Computed values

compound & system & method & remark & E_ads of the molecule (negative = bound) [eV] \\
\hline
OH-terminated amorphous SiO₂ (4.1 OH nm⁻²) & MoO2Cl2 adsorbed on a full inhibitor layer of (diethylamino)trimethylsilane (bound by SiMe3(NEt2) + H* → SiC3H9* + C4H11N; 2.8 per nm²), 1.45 nm² surface unit cell & rev-vdW-DF2//r²SCAN+rVV10 & not checked against measurements; one patch of a glass that a learned potential made; the slab has a lower form & -0.38 \\
OH-terminated amorphous TiO₂ (4.1 OH nm⁻²) & bis(ethylcyclopentadienyl)ruthenium adsorbed, 1.46 nm² surface unit cell & r²SCAN+rVV10 & not checked against measurements; one patch of a glass that a learned potential made & -1.26 \\
Cu2O(100) with 5.6 bridging OH per nm² (a model of copper's native oxide) & H2 adsorbed on a full inhibitor layer of 3-hexyne (bound by hexyne + H* → C6H11*; 2.8 per nm²), 1.43 nm² cell & r²SCAN+rVV10 & this method missed its lab check on layers' densities and losses & -0.05 \\
clean ruthenium (0001) surface & (cyclopentadienyl)trimethoxohafnium adsorbed on a full inhibitor layer of acetylacetone (enol) (bound by Hacac → C5H7O2* + ½ H2; 2.5 per nm²), less one molecule per cell,, 1.57 nm² surface unit cell & optB88-vdW//r²SCAN+rVV10 & not checked against measurements & -1.11 \\
amorphous Si₃N₄ surface with 4.3 NH₂ nm⁻² and 4.3 NH nm⁻² & H2 adsorbed on a full inhibitor layer of methanesulfonic acid (bound by MeSO3H + NH2* → CH3SO3* + NH3; 3.4 per nm²), 1.16 nm² surface unit cell & r²SCAN+rVV10 & this method missed its lab check on layers' densities and losses; one patch of a glass that a learned potential made; the slab has a lower form & -0.05 \\
clean molybdenum (110) surface & bis(ethylcyclopentadienyl)ruthenium adsorbed on a full inhibitor layer of ethanol (bound by EtOH → C2H5O* + ½ H2; 5.9 per nm²), less one molecule per cell,, 1.54 nm² surface unit cell & rev-vdW-DF2//r²SCAN+rVV10 & not checked against measurements; the reference layer relaxed to a lower form & -0.58 \\
hydroxylated m-ZrO₂(1̄11) surface (4.5 bridging OH/nm²) & tricarbonyl(trimethylenemethane)ruthenium adsorbed on a full inhibitor layer of bis(dimethylamino)dimethylsilane (bound by SiMe2(NMe2)2 + H* → SiC4H12N* + C2H7N; 2.3 per nm²), less one molecule per cell,, 1.33 nm² surface unit cell & r²SCAN+rVV10 & not checked against measurements & -1.01 \\
OH-terminated amorphous HfO₂ (6.7 OH nm⁻²) & methoxo(methyl)bis(methylcyclopentadienyl)hafnium adsorbed on a full inhibitor layer of (dimethylamino)trimethylsilane (bound by SiMe3(NMe2) + H* → SiC3H9* + C2H7N; 2.5 per nm²), less one molecule per cell,, 1.19 nm² surface unit cell & optB88-vdW//r²SCAN+rVV10 & not checked against measurements; one patch of a glass that a learned potential made & -1.42 \\
bare TiSi₂(001) in the C54 phase & MoO2Cl2 adsorbed on a full inhibitor layer of trimethoxy(propyl)silane (bound by Si(nPr)(OMe)3 → SiC5H13O2* + CH3O*; 1.3 per nm²), 1.57 nm² surface unit cell & optB88-vdW//r²SCAN+rVV10 & not checked against measurements; includes a rearrangement of the surface; the slab has a lower form & -4.50 \\
bare Cu(111) & tricarbonyl(trimethylenemethane)ruthenium adsorbed on a full inhibitor layer of CF3COOH (bound by CF3COOH → C2O2F3* + ½ H2; 6.1 per nm²), less one molecule per cell,, 1.48 nm² cell & optB88-vdW//r²SCAN+rVV10 & not checked against measurements & -0.85 \\
clean TiN(100) surface & bis(ethylcyclopentadienyl)ruthenium adsorbed on a full inhibitor layer of CF3COOH (bound by CF3COOH → C2O2F3* + ½ H2; 5.6 per nm²), less one molecule per cell,, 1.78 nm² surface unit cell & optB88-vdW//r²SCAN+rVV10 & not checked against measurements & -0.89 \\
amorphous Al2O3 with 7.2 OH per nm² & bis(cyclopentadienyl)dihydridomolybdenum adsorbed on a full inhibitor layer of (dimethylamino)trimethylsilane (bound by SiMe3(NMe2) + H* → SiC3H9* + C2H7N; 2.7 per nm²), less one molecule per cell,, 1.11 nm² cell & r²SCAN+rVV10 & not checked against measurements; one patch of a glass that a learned potential made; the slab has a lower form & -0.88 \\
clean tungsten (110) surface & bis(ethylcyclopentadienyl)ruthenium adsorbed on a full inhibitor layer of acetic acid (bound by AcOH → C2H3O2* + ½ H2; 7.4 per nm²), 1.48 nm² surface unit cell & rev-vdW-DF2//r²SCAN+rVV10 & not checked against measurements & -0.51 \\
OH-terminated amorphous Ta₂O₅ (4.7 OH nm⁻²) & trichloro(cyclopentadienyl)hafnium adsorbed, 1.27 nm² surface unit cell & HSE06-D3(BJ)//r²SCAN+rVV10 & not checked against measurements; includes a surface proton's move; one patch of a glass that a learned potential made; the slab has a lower form & -2.22 \\
Si(100)-(2×1), with one H on each dimer atom & HfCl4 adsorbed, 1.18 nm² cell & ωB97M-V//r²SCAN+rVV10 & not checked against measurements & -0.58 \\
AlN(0001), with NH2 on three in four of the top Al atoms and NH3 on the rest, carrying the product of Mo(CO)6 → Mo(CO)5* + CO & H2 adsorbed, 1.00 nm² surface unit cell & ωB97M-V//r²SCAN+rVV10 & not checked against measurements; the polar slab has an unscreened field & -0.09 \\